Simulation summary

- sandwich of non-crystalline Al2O3 between TaN(001) slabs (oxygen content raised by 4.8 atoms per nm²), Al on Ta's site (0.3 Å outside the electrode's outer plane; nearest its centre are Al at 0.0 Å, O at 1.8 Å and N at 1.8 Å) in a stack: PBEsol on r²SCAN geometries (remark: atoms' shifts narrowly missed their lab check; one small model of the interface; the stack has a lower, rebuilt form) defect-induced O 1s BE shift in the initial-state approximation (one atom, 1.8 Å from the defect center) 0.21 eV, defect-induced N 1s BE shift in the initial-state approximation (one atom, 1.8 Å from the defect center) -1.22 eV, defect-induced N 1s BE shift in the initial-state approximation (one atom, 1.9 Å from the defect center) -0.80 eV, defect-induced N 1s BE shift in the initial-state approximation (one atom, 2.0 Å from the defect center) -0.44 eV, defect-induced N 1s BE shift in the initial-state approximation (one atom, 2.5 Å from the defect center) -0.14 eV, defect-induced N 1s BE shift in the initial-state approximation (one atom, 2.7 Å from the defect center) -0.34 eV
- gaseous PtF5⁻, singlet, anion of: platinum pentafluoride: ωB97X-D3(BJ) Pt Hirshfeld charge 0.73 e, lowest F Hirshfeld atomic charge -0.38 e, most positive F net atomic charge by Hirshfeld partitioning -0.23 e
- splitting of the Si–O linkage of Si(NHSiH3)2(OH)-OSiH3 (a molecular model of silicon oxynitride) by a molecule of HF in aqueous media, 3 additional explicit water molecules, 1 M etchant, associative mechanism: LC-ωPBE-D3(BJ)/SMD//B3LYP-D4 (remark: this method missed its lab check) activation free energy at 25 °C (largest rise from the reactants or any earlier minimum) 55.0 kJ mol⁻¹, log10 of the per-bond transition state theory rate in s⁻¹ at 25 °C in 1 M etchant 3.2
- monoclinic HfO2 (P21/c, no. 14), phosphorus on the hafnium site (P_Hf), M_tot = 0 μ_B at q = +1, M_tot = 1 μ_B at q = 0, metastable state at q = +1: HSE06 hybrid DFT (remark: one charge is never the lowest (negative U); the carrier changes its orbital on the way; one vibration describes it poorly; the host also self-traps holes; from an extrapolated curve; such barriers missed their lab check, and real ones can be far lower) Marcus barrier for hole capture in charge state 0 0.00 eV
- underdense amorphous InGaZnO4 of density 5.53 g/cm³, O atom (bonded to 1 In, 1 Ga and 1 Zn; to 2 In, 1 Ga and 1 Zn without the defect; 3.47 Å from the defect) at an O vacancy holding two H (charge 0; as two H on metals; the missing O was bonded to 3 In and 1 Ga; nearest metals Ga at 1.9 Å, In at 2.3 Å, In at 2.4 Å, In at 2.8 Å and In at 3.6 Å): LAK on r²SCAN geometries (remark: such values missed their lab check; a learned potential made the glass; includes a lasting rearrangement of the glass) nuclear quadrupole coupling constant C_Q of ¹⁷O 3.25 MHz
- WC-type MoC, r2SCAN lattice parameters and atomic positions: r²SCAN + Boltzmann transport with a constant mean free path (remark: this method missed its lab check) apparent carrier conc. n_Hall at 295 K (from magnitude of avg. RH) 1.35 ×10²² cm⁻³, 295 K Hall mobility per nm of MFP 2.68 cm² V⁻¹ s⁻¹
- AlCl adlayer on the Rh(111) surface, surface cell area 1.01 nm²: rev-vdW-DF2 (remark: not checked against measurements) mean adsorption energy per adsorbate at 1.0 per nm² (negative values mean binding) -3.33 eV, mean adsorption energy per adsorbate at 7.9 per nm² (negative values mean binding) -3.61 eV, mean adsorption energy per adsorbate at 8.9 per nm² (negative values mean binding) -3.46 eV, mean adsorption energy per adsorbate at 9.9 per nm² (negative values mean binding) -3.31 eV
- TiN (100), bare, tricarbonyl(cycloheptatriene)molybdenum adsorbed, 1.16 nm² supercell: transition-state theory on rev-vdW-DF2//r²SCAN+rVV10 (remark: not checked against measurements; the adsorbed molecule has a nearly broken bond) Ea(molecular desorption, 250 °C) in the Arrhenius rate law 1.82 eV, base-10 logarithm of the rate constant for desorption of the intact molecule in s⁻¹ at 150 °C -2.3, base-10 logarithm of the rate constant for desorption of the intact molecule in s⁻¹ at 250 °C 1.9, base-10 logarithm of the rate constant for desorption of the intact molecule in s⁻¹ at 350 °C 4.7, base-10 logarithm of the rate constant for desorption of the intact molecule in s⁻¹ at 450 °C 6.7
- HCl adsorbed on the clean GaP(110) surface, coverage 0.80 per nm², reacted: split into Cl (on Ga) and H (on P), 1 Cl-H bond opened: ωB97M-V//r²SCAN+rVV10 (remark: the same calculation in r2SCAN+rVV10 missed its lab check; other products may be lower) adsorption energy with surface reaction, referenced to the gas-phase molecule (exothermic negative) -1.37 eV
- nitrogen-on-oxygen substitutional defect in amorphous indium-gallium-zinc oxide (In:Ga:Zn molar ratio of 3:2:1), O site, originally CN = 3 with r(O–In) = 2.08, 2.13, 2.27 Å: r2SCAN meta-GGA (remark: a learned potential made the glass; not checked against measurements, and a related check on crystals missed; one site in one model) transition level (+/−) above Ev 0.64 eV
- 4H-SiC (P63mc) doped with 7.6×10²⁰ cm⁻³ Te (1.56% of the Si sublattice), periodically repeated neutral dopants, h site coordinated by 4 C, r2SCAN lattice constants of the pristine host, site symmetry 3m, no SOC: r2SCAN meta-GGA (remark: not checked against measurements; another form is close in energy, and other methods may prefer it) energy of the lowest split conduction-band-edge level in the doped crystal relative to the undoped edge -1.063 eV, CB-edge spectral weight in the lowest split level 9 %, doping-induced shift of the second-lowest level of the split conduction band edge -0.038 eV, spectral weight of the first excited sublevel of the split conduction band minimum (CBM) 65 %, shift ΔE of the third-lowest CBM-derived level upon doping 0.046 eV, spectral weight of the third-lowest level into which the conduction band edge splits 19 %
- Mg/Zr co-substituted wurtzite AlN with cation-site fractions of 12.5% Mg and 12.5% Zr, stress-free, single Al36Mg6Zr6N48 special quasirandom structure, collective polarization reversal through the hexagonal-BN-like intermediate: DFT-LDA (remark: the same calculation in r2SCAN+rVV10 missed its lab check; real films switch at far lower fields) intrinsic coercive field from the maximum slope of the switching path, forward 13.9 MV/cm, backward intrinsic coercive field (maximum-slope estimate from the switching path) 14.0 MV/cm
- (2×2)-O/Ru(0001) (0.25 ML, hcp hollow), P atom (bonded to 3 H, and to Ru of the surface) of intact adsorbed PH3, adsorption density 0.99 nm⁻²: r²SCAN ΔSCF on r²SCAN+rVV10 geometries (remark: its lab check passed, but had no case like this; at best metastable, as a reacted form is lower) BE(P 2p3/2) relative to the Fermi edge with single-line experimental calibration 130.50 eV
- lutetium platinum silicide (LuPt2Si) (Pnma, no. 62), r2SCAN-optimized geometry, lattice parameters a > b > c: LAK + Boltzmann transport with a constant mean free path (remark: not checked against measurements) [ρ(B) − ρ(0)]/ρ(0) (orbital, B ⊥ J, mean of three axes, Bλ = 100 T nm) 1.8 %, [ρ(B) − ρ(0)]/ρ(0) (orbital, B ⊥ J, mean of three axes, Bλ = 1000 T nm) 43 %, relative resistivity change from orbital motion in a longitudinal magnetic field, averaged over three axes at Bℓ = 100 T nm 1.3 %, relative resistivity change from orbital motion in a longitudinal magnetic field, averaged over three axes at Bℓ = 1000 T nm 34 %
- gas-phase dissociative ionization e⁻ + GaMe2(CH2SiMe3) → GaMe(CH2SiMe3) + CH3⁺ + 2 e⁻: r²SCAN-D4//ωB97X-D3(BJ) (remark: not checked against measurements) 0 K thermochemical threshold energy 13.15 eV
- AB-type thermal ALD of Mo on Mo(321) (A = MoH2Cp2, B = H2O), doses: 10 Pa for 2 s then 100 Pa for 10 s, with 5 s purges: a mean-field microkinetic model on optB88-vdW//rev-vdW-DF2 (worse than guessing on published processes) (remark: this model missed its lab check; every site acts as a step edge in the model; the precursor already loosens a ligand as it lands; the model has no sink for the precursor's carbon, so any that stays limits growth; saturation is unsure, as dense layers rebuild the surface; no growth of Mo, with solid C favoured; that may be false, as this functional puts deposition too far uphill; not yet steady) net growth per cycle of molybdenum at a deposition temperature of 100 °C 0.0091 atoms/nm²
- Au2Be (I4/mmm), (101) top surface, current in that plane and perpendicular to [010], single crystal with fully diffuse surfaces: r²SCAN + a Boltzmann size-effect model (remark: not checked against measurements; its bulk resistivity comes from a calculation that missed its lab check) ρ_film (5 nm, 295 K) 15.4 micro-ohm cm, ρ_film (10 nm, 295 K) 12.0 micro-ohm cm, ρ_film (20 nm, 295 K) 10.1 micro-ohm cm
- cyclopentadienyl on Al3Sc(111) with mixed Al–Sc termination, surface cell area 2.03 nm²: rev-vdW-DF2 work function of the adsorbate-covered surface at 2.0 per nm² 3.96 eV, mean Bader partial charge summed over each adsorbate, at 2.0 adsorbates per square nanometer -0.61 e, work function of the adsorbate-covered surface at 2.5 per nm² 3.96 eV, mean Bader partial charge summed over each adsorbate, at 2.5 adsorbates per square nanometer -0.62 e
- gaseous Ge(OEt)2⁺, doublet, rearranged, cation of: diethoxogermanium: ωB97X-D3(BJ) shortest germanium–oxygen distance 1.746 Å
- amorphous multicomponent oxide with In, Ga and Zn cations in a mole ratio of 3:1:1, O atom (bonded to 2 In and 2 Ga; 3.79 Å from the defect) at interstitial H (charge -1; as a hydroxyl; nearest metals Zn at 2.3 Å, Zn at 2.4 Å, Ga at 2.5 Å, Ga at 2.6 Å and In at 2.6 Å): LAK on r²SCAN geometries (remark: such values missed their lab check; a learned potential made the glass; it may ionize in a larger cell; metals trap two of the electrons, and in HSE06 such forms are almost never as stable as charge +1) nuclear quadrupole coupling constant C_Q of ¹⁷O -1.90 MHz
- adsorbate layer of CN on Al3Ti(110) with Al termination, surface cell area 1.4 nm²: rev-vdW-DF2 (remark: not checked against measurements; the surface itself rearranges; lies above a mixture of thinner and denser layers in rev-vdW-DF2) mean energy of formation per adspecies at a surface density of 5.7 nm⁻², relative to CH4(g), NH3(g) and H2(g) 1.98 eV
- a Si dangling bond (backed by three N) near the interface of Si3N4 on the polar faces of GaN, 1.0 Å into the amorphous Si3N4 from interface 2, the N face, (000-1), of GaN against Si3N4, total charge 0, reaction: Si• + HF → Si-F + H: r2SCAN meta-GGA (remark: one path at one site in one model; the released atom ends up bonded, not free; not checked against measurements) relative energy of the initial state (zero: separated neutral dangling bond and HF gas molecule) -0.32 eV, ETS − E(DB⁰) − E(HF, gas) -0.04 eV, reaction energy ΔEr with non-interacting reactants and non-interacting products -0.77 eV
- gallium nitride (GaN), arsenic on the gallium site (As_Ga), global-minimum configuration found for each charge state: HSE06 hybrid DFT (remark: not checked against measurements) Ω_rel at q = 0 5.8 Å^3, biaxial strain coefficient of the formation energy, (001) plane, tensile strain positive, charge state q = 0 10 meV/%, slope of defect formation energy vs. axial tensile strain, uniaxial stress in the [100] direction, q = 0 3 meV/%
- OH-terminated SiO2(101) (α-cristobalite, single silanols, 4.9 OH nm⁻²), etch step (*O)3SiF + CF2(g) → (*O)2SiF-CF2-*O (CF2 inserting into the Si-O back bond), 1.63 nm² surface cell: r²SCAN+rVV10 (remark: this method missed its lab check on barriers) activation energy from the adsorbed state 0.71 eV, energy of the transition state with respect to the infinitely separated reactants 0.29 eV, reverse barrier height 1.12 eV
- amorphous multicomponent oxide with In, Ga and Zn cations in a mole ratio of 4:1:1, O atom (bonded to 2 In and 1 Ga at 1.82 to 2.17 Å), quenched sample no. 3, free of defects: r²SCAN with semicore states (remark: such values missed their lab check; a learned potential made the glass) nuclear quadrupole coupling constant C_Q of ¹⁷O 5.21 MHz
- the gas-phase reaction Ru(dmpd)2 + Si(NH2)4 → Ru(NHSi(NH2)3)(dmpd) + Hdmpd, second reactant: a molecular model of an amino group; surface modeled: silicon nitride; Hdmpd: 2,4-dimethyl-1,3-pentadiene, dmpd: 2,4-dimethylpentadienyl: r²SCAN-D4//ωB97X-D3(BJ) (remark: not checked against measurements; the saddle lies below the separated products) ΔH‡ (298 K, singlet path, vs. separated reactants) 51.1 kJ mol⁻¹
- Ge dangling bond (backed by two Ge and one O) with P in place of the Ge near the interface of Al2O3 on Ge(001), 0.8 Å deep in Ge, interface 1, top Al2O3/Ge(001) interface: r2SCAN meta-GGA (remark: one site in one model; one charge is only metastable; the same calculation in HSE06 missed its lab check) Fermi energy relative to the Ge VBM at which charge states 0 and -1 are equally stable 0.73 eV, Fermi energy relative to the Ge VBM at which charge states 0 and -2 are equally stable 0.45 eV
- Tl-doped Si (Fd-3m, 3.12 at.% substitutional Tl, 1.5×10²¹ cm⁻³), periodically doped with neutral impurities, r2SCAN cell parameters from before doping, excluding SOC: TASK on r²SCAN geometries (remark: not checked against measurements) free holes per dopant 1
- amorphous Ti47N33O20 with one added Cu atom, optimized from starting points in the largest free-volume pockets, avg. over sites: PBEsol on r²SCAN geometries (remark: not checked against measurements; a learned potential made the glass; the glass settled further at some sites) solution energy with bulk copper as the reference state 1.41 eV
- NiCp2 adsorbed on Ni/Si-terminated NiSi(111) precovered with 2.6 H per nm², surface cell area 1.54 nm²: r²SCAN+rVV10//rev-vdW-DF2 (remark: the same calculation in rev-vdW-DF2 missed its lab check on clean surfaces) adsorption energy, with more negative values meaning stronger binding -1.37 eV, change in adsorption energy relative to the clean surface (positive = weaker binding) 0.40 eV
- NaCl-type GaN with calcium substituting for 6.25% of the cations and charge-balancing vacancies at 2.08% of the nitrogen positions, unstressed, disorder represented by a single Ga45Ca3N47 quasirandom cell: HSE06 on r²SCAN+rVV10 geometries (remark: this method missed its lab check) calculated band gap Eg (counting any defect levels) 2.31 eV
- Hf0.5Zr0.5O2 in the polar orthorhombic Pca2_1 structure doped with Si at 6.25% of cation sites and containing uncompensated O vacancies at 3.12% of O sites, 0 GPa, Hf15Zr15Si2O62 quasirandom supercell, single configuration, single domain, 1-axis on the long axis, 3-axis on the polarization vector as defined from cubic fluorite: r2SCAN meta-GGA (remark: not checked against measurements; the polar phase is strongly distorted) elastic modulus C44 75 GPa, elastic modulus C55 25 GPa, elastic modulus C66 83 GPa